HSE06 run on zinc-blende Si0.5Ge0.5, point defect Pd_Si, an ordered alloy, charge +1, spin 1/2, about C3v symmetry, nucleus: Ge with 3 Si at 2.39 Å and 1 Pd at 2.43 Å, with the most spin (remark: sensitive to the k-mesh; the isotropic part lacks core polarization) finished: isotropic ⁷³Ge hyperfine coupling a = -51.5 MHz, axial ⁷³Ge hyperfine coupling b (A∥ = a + 2b) = -14.6 MHz
HSE06 run on germanium-I, nearest-neighbor Sb_Ge–V_Ge pair, at the measured lattice, charge 0, spin 1/2, about Cs symmetry, nucleus: Ge with 4 Ge at 2.45 to 2.47 Å, 4.09 Å from the atom with the most spin (remark: the isotropic part lacks core polarization) finished: isotropic ⁷³Ge hyperfine coupling a = -15.6 MHz, axial ⁷³Ge hyperfine coupling b (A∥ = a + 2b) = -2.10 MHz
HSE06 run on α-quartz germania, point defect Y_Ge, charge +2, spin 3/2, about C1 symmetry, nucleus: Ge with 4 O at 1.74 to 1.79 Å, 1.79 Å from the atom with the most spin (remark: a lower, rearranged state exists; a state with opposed spins is lower; the ground state is unsure; the isotropic part lacks core polarization) finished: isotropic ⁷³Ge hyperfine coupling a = 8.56 MHz, axial ⁷³Ge hyperfine coupling b (A∥ = a + 2b) = 0.15 MHz